Calculated properties

[r²SCAN] LiZnBeAlS₄ (space group I4̄), (100) facet: E_surf = 0.83 J/m²
[r²SCAN] ThP₂O₇ (space group P2₁), (101) facet: E_surf = 0.65 J/m²
[r²SCAN] TlAlAs₂S₅ (space group P1), (010) facet: E_surf = 0.11 J/m²
[r²SCAN] Cs₃Cu₂AlSn₂S₈ (space group P422), (110) facet (remark: may be polar): E_surf = 0.55 J/m²
[r²SCAN] intermetallic Ni₂Pt₇Zn₇Ga₂ (space group Cmmm), (221) facet, nonmagnetic calculation: E_surf = 1.47 J/m²
[r²SCAN] Cu₂Ge₂WSe₄S₄ (space group P4̄2m), (103) facet (remark: may be polar): E_surf = 0.36 J/m²
[r²SCAN] HfW₂O₆ (hafnium tungsten oxide) (space group P2₁/c), (011) facet: E_surf = 2.13 J/m²
[r²SCAN] intermetallic ZrInAl₂ (space group I4/mmm), (110) facet: E_surf = 1.34 J/m²
[RPBE] In3Te2 (space group R-3m), (01-12) surface: E_surf = 0.13 J/m²
[r2SCAN+U+rVV10] TaVO₅ (tantalum vanadium oxide) (space group P2/c), (100) facet: E_surf = 0.75 J/m²
[r²SCAN] DyPaO4 (space group I41/amd), (213) surface: E_surf = 1.20 J/m²
[r²SCAN] Ir₂CuB (iridium copper boride) (space group P6₃/mmc), (202̄1) facet: E_surf = 2.20 J/m²
[r²SCAN] K₄Li₃Tl₂Ga₃F₁₈ (space group Immm), (100) facet: E_surf = 0.43 J/m²
[r²SCAN] ScTi5N3 (space group Pmn21), (010) surface: E_surf = 2.62 J/m²
[r²SCAN] PrAl₃C₃ (praseodymium aluminum carbide) (space group P6̄m2), (0001) facet (remark: may be polar): E_surf = 1.83 J/m²
[r²SCAN] CdZr4N3 (space group P63/mmc), (10-11) surface: E_surf = 1.86 J/m²
[r2SCAN+rVV10] B₅As₃S₃ (space group Cc), (010) facet: E_surf = 1.10 J/m²
[r²SCAN] ordered MgW₀.₅Mo₀.₅N₂ (space group Pbcm), (102) facet: E_surf = 2.77 J/m²
[r²SCAN] ZnAlReO₃N (space group P4̄m2), (001) facet: E_surf = 1.51 J/m²
[r2SCAN+rVV10] AgC2O2 (space group P21/c), (100) surface: E_surf = 0.33 J/m²
[r²SCAN] Ca₃CrN₃ (calcium chromium nitride) (space group Cmcm), (010) facet: E_surf = 0.80 J/m²
[r²SCAN] Hf5TlPbB8 (space group P3m1), (0001) surface: E_surf = 0.34 J/m²
[r²SCAN] CaAgPO₄ (space group Cmcm), (111) facet: E_surf = 0.71 J/m²
[r2SCAN+rVV10] Mg₂MnN₂ (magnesium manganese nitride) (space group Ibca), (011) facet (remark: may be polar): E_surf = 1.69 J/m²